DFT results

formula, case, method, change in surface-normal dipole per cell at the TS vs. the pre-reaction surface (outward positive) [e Å], "μ⊥(products adsorbed) − μ⊥(initial surface) per cell, positive toward the vacuum [e Å]"
Si(110) surface with each topmost Si atom bonded to one H atom, "etch step (*Si)(*SiH)SiCl2 + Cl2(g) → (*SiH)SiCl3 + *SiCl (Cl2 breaking the Si-Si back bond; once the site has reacted with 1 HCl), simulation cell of 1.25 nm²", r2SCAN+rVV10, -0.06, -0.14